Simulation summary

## CrHfF6 (space group R-3, #148)
TM results
density of states N(E) averaged over approximately EF ± 0.2 eV: 0.542 states/eV per atom
spin polarization near EF: 100 %
largest local spin magnetic moment μ_spin: 3.702 Bohr magnetons

## Ge6SSe4Te (space group P3m1, #156)
PET-OMat-S (machine-learned potential) results
lowest zone-centre optic mode frequency (negative when imaginary): 30.55 cm-1

## W2MoCo2Ni7 (space group C2/m, #12), -4.5% biaxial (010) strain at constant perpendicular cell length
DFT-r2SCAN results
avg. NN distance rNN: 2.398 Å
minimum first-shell coordination distance d_min of W: 2.391 Å
distance from tungsten to the furthest atom in its first coordination sphere: 2.545 Å

## Au4Hf2Se5S (space group Pm, #6)
DFT-PBEsol results
optical reflectance for 589 nm light: 42.24 %
real part of the complex refractive index at 589 nm: 3.691
real part of the complex refractive index at 193 nm: 1.793
extinction coefficient at 193 nm: 1.695

## 6H-zinc sulfide, +3% strain applied along the [11-20] axis
DFT-HSE06 results
average lateral strain: -0.866 %

## Mo2Co (space group I4/mcm)
DFT-HSE06 results
formation enthalpy: 0.4 eV per atom

## CuGaSi2O6 (space group R3, #146), biaxial ε∥ = -1%, (0001) plane
DFT-HSE06 results
calculated E_gap: 2.5 eV

## Ti3AuIn2 (space group P4/mmm, #123)
DFT-PBEsol results
formation enthalpy: -0.3 eV per atom

## In2Al5As4Bi3 (space group R3m, #160)
DFT-r2SCAN results
formation enthalpy: -0.3 eV per atom

## IrCu5 (space group P4/mmm, #123)
DFT-PBEsol results
remark: without LO-TO splitting
highest optical phonon frequency at Γ: 257 cm-1

## C6H4ClNO2 (space group P1), at 2 GPa
HSE06+BSE results
Eb^exc of the direct-exciton ground state: 2.289 eV
optical gap (lowest bright exciton): 3.134 eV

## Gd4PtHg2Ga (space group Pmmm, #47), -0.75% strain applied along the [010] axis
HISS results
magnetization M: 3.7 Bohr magnetons per atom

## CrZnO2 (space group R-3m, #166)
mBEEF results
calculated E_gap: 0.0 eV

## Zn2SnMg2Se5 (space group I4mm)
DFT-PBEsol results
volume per atom: 21 Å³ per atom

## Cu3AgZn2Si2Te8 (space group C2)
DFT-r2SCAN results
calculated direct gap Eg,dir: 0.491 eV

## Y4N3 (space group R-3m), at 8 GPa
PET-OMat-S (machine-learned potential) results
volume per atom: 16 Å³ per atom

## rock-salt erbium phosphide, biaxial ε∥ = +2.4%, (110) plane
WC results
remark: not the ground state; doubtful: the run may have ended in a false, metastable or unconverged electronic or spin state
magnetization M: 1.4 Bohr magnetons per atom

## LiTaI6 (space group C2/m, #12)
rev-vdW-DF2 results
calculated direct gap Eg,dir: 0.723 eV

## Hf4MoC2N3 (space group I4mm)
DFT-PBEsol results
density: 12.83 g/cm^3
avg. NN distance rNN: 2.211 Å
unit-cell edge length a: 3.171 Å
lattice parameter c: 22.56 Å
mean distance between the molybdenum site and the 6 closest atoms: 2.246 Å

## AgGaSnSe4 (space group Imma, #74)
PET-OMat-S (machine-learned potential) results
bulk modulus K: 53 GPa

## Ti2N2S (space group Cmc21, #36), -1% strain applied along the [001] axis
DFT-r2SCAN results
strain energy per atom: 0.448 meV atom⁻¹
uniaxial normal stress (compression negative): -0.769 GPa

## RhSbS (space group Pmn21, #31)
DFT-HSE06 results
calculated direct gap Eg,dir: 1.566 eV

## Na2AuCoO4 (space group Pm, #6)
MS1 results
magnetization M: 0.0 Bohr magnetons per atom

## Pb2Zr3O8 (space group C2/m, #12), biaxial ε∥ = +0.5%, (010) plane
DFT-PBEsol results
volume per atom: 16 Å³ per atom

## Cs2Sn2STe2 (space group C2/m)
DFT-HSE06 results
calculated E_gap: 0.8 eV

## Ba6SnO8 (space group Fm-3m, #225), biaxial ε∥ = -1.5%, (001) plane
DFT-PBEsol results
average in-plane normal stress (+ tensile, − compressive): -2.540 GPa

## Au2GeO3 (space group Imm2, #44)
DFT-r2SCAN results
formation enthalpy: -0.6 eV per atom

## Ba3SrZn3Br14 (space group P31m)
PBEsol+D3 results
remark: doubtful: it includes the strain energy of another functional's geometry
formation enthalpy: -2.1 eV per atom

## KBrCl6 (space group C2/m, #12), +1.5% shear deformation between [100] and [010]
DFT-r2SCAN results
avg. NN distance rNN: 2.302 Å
minimum first-shell coordination distance d_min of Cl: 2.016 Å
distance from chlorine to the furthest atom in its first coordination sphere: 2.401 Å

## SiGeO4 (space group I-4)
HSEsol results
calculated direct gap Eg,dir: 6.786 eV

## RhCo2Ni2Al5 (space group P4/mmm, #123)
DFT-HSE06 results
volume per atom: 12 Å³ per atom

## CaTiIrAl (space group P4/nmm)
SCAN+rVV10 results
formation enthalpy: -0.4 eV per atom